First-principles data

cubic cesium rubidium iron fluoride (Cs₂RbFeF₆) (Fm3̄m) was studied in PBEsol, where its magnetic moment equals 0.50 μB per atom.

Within r2SCAN, ZrFeSb (P63mc) is found to have a magnetic moment of 0.52 μB per atom.

Within HISS, the (100) facet of tetragonal scandium manganese germanide (Sc₂MnGe₂) (P4/mbm) (6.5 Å slab) (remark: not the ground state) is found to have a magnetic moment of 0.98 μB per atom.

The (100) surface of SrFe2NAs (Cmcm) (7.7 Å film) was studied in HSE06, where its magnetic moment equals 1.20 μB per atom.

The (11-20) surface of RuNi3Cu2 (P3m1) (5.1 Å film) was studied in HISS, where its magnetic moment equals 0.83 μB per atom.

Within optB86b-vdW, the (100) facet of monoclinic manganese zirconium sulfide (MnZrS₃) (P2₁/m) (13.9 Å slab) is found to have a magnetic moment of 0.91 μB per atom.

orthorhombic molybdenum vanadium tin sulfide (Mo₂VSnS₈) (Imm2) was studied in r2SCAN+D3(BJ), where its magnetic moment equals 0.10 μB per atom.

Within r2SCAN, the (001) surface of TiMnO4 (P2/c) (4.9 Å film) (remark: not the ground state) is found to have a magnetic moment of 0.50 μB per atom.

The (0001) facet of hexagonal iron arsenide (Fe₃As) (P6₃/mmc) (10.5 Å slab) was studied in LDA, where its magnetic moment equals 1.75 μB per atom.

Within HSE06, tetragonal CeRuAsO (P4/nmm) is found to have a magnetic moment of 0.24 μB per atom.

Within HSE06, the (010) surface of Y2FeIrGa4 (Amm2) (8.4 Å film) (remark: not the ground state) is found to have a magnetic moment of 0.38 μB per atom.

A (010)-cut slab of nickel silicide (Ni₅Si) (~11 Å thick, outermost Ni replaced by Pt) was studied in MS1, where its magnetic moment equals 0.32 μB per atom.

Within r2SCAN, orthorhombic hafnium tungsten titanium oxide (Hf₂WTiO₈) (Imm2) (remark: doubtful) is found to have a magnetic moment of 0.17 μB per atom.

The (001) facet of orthorhombic Fe₂GeO₅ (Cmcm) (14.2 Å slab) was studied in HSE12s, where its magnetic moment equals 1.08 μB per atom.

A 2D slab of monoclinic hafnium vanadium tin sulfide (Hf₂VSnS₈) (P2/m) (number of layers: 1) was studied in HISS, where its magnetic moment equals 0.08 μB per atom.

Within HSE06, the (110) facet of monoclinic intermetallic Mn₂Fe₃Co₂ (C2/m) (7.6 Å slab) is found to have a magnetic moment of 3.03 μB per atom.

Within PBEsol, the (110) facet of cubic iron germanide (Fe₃Ge) (Fm3̄m) (8.0 Å slab) is found to have a magnetic moment of 1.52 μB per atom.

A (100) film of YMnFeGe2 (about 8 Å thick) was studied in HSE06, where its magnetic moment equals 1.20 μB per atom.

The (10-10) surface of Cs2SrMnBr6 (P-3m1) (13.3 Å film) was studied in PBEsol, where its magnetic moment equals 0.50 μB per atom.

Within HSE06, a sheet of Mg2MnI6 (P-31m) (2 layers) is found to have a magnetic moment of 0.56 μB per atom.

Within LDA, tetragonal neptunium palladium germanide (NpPd₂Ge₂) (I4/mmm) is found to have a magnetic moment of 0.76 μB per atom.

A (100)-cut slab of barium titanium nickel arsenide (BaTiNiAs₂) (around 12 Å in thickness) was studied in HISS, where its magnetic moment equals 0.13 μB per atom.

monoclinic intermetallic MnCoPt₂Ni₂ (P2/m) was studied in PBEsol+SOC, where its magnetic moment equals 1.15 μB per atom.

Within HISS, the (100) facet of tetragonal terbium ruthenium phosphide (TbRu₂P₂) (I4/mmm) (4.0 Å slab) (remark: doubtful) is found to have a magnetic moment of 1.21 μB per atom.

Within LDA, the (110) facet of tetragonal intermetallic CrRh (P4/mmm) (7.4 Å slab) (remark: doubtful) is found to have a magnetic moment of 0.44 μB per atom.

rhombohedral titanium manganese cobalt arsenide (Ti₂MnCo₆As₆) (R3̄) was studied in PBEsol, where its magnetic moment equals 0.22 μB per atom.

A (110)-cut slab of intermetallic Pd₅Sn (around 9 Å thick, {111} surface in the parent cubic setting, substitutional Ni on the outermost Pd sites) was studied in HSE06, where its magnetic moment equals 0.43 μB per atom.

Within r2SCAN+rVV10, the (001) facet of orthorhombic manganese iron boride (MnFeB₃) (Cmcm) (8.8 Å slab) is found to have a magnetic moment of 0.83 μB per atom.

Within r2SCAN+D3(BJ)-ATM, the (112̄0) facet of trigonal sodium lithium copper fluoride (NaLiCuF₆) (P312) (5.0 Å slab) is found to have a magnetic moment of 0.11 μB per atom.

The (112̄0) facet of trigonal intermetallic FeCo₃Pd₂ (P3m1) (7.8 Å slab) was studied in HSEsol, where its magnetic moment equals 1.64 μB per atom.

Within PBEsol, the (010) facet of monoclinic iron silicide (Fe₃Si₄) (C2/m) (3.6 Å slab) is found to have a magnetic moment of 0.87 μB per atom.

Within PBEsol, the (100) facet of monoclinic intermetallic FeNi₄ (C2/m) (10.7 Å slab) is found to have a magnetic moment of 1.05 μB per atom.